Simulation summary

ordered Sn0.5Ge0.5O (space group I4mm) | vdW-DF-C09 | ΔE relative to the P4/nmm configuration: 1.168 meV atom⁻¹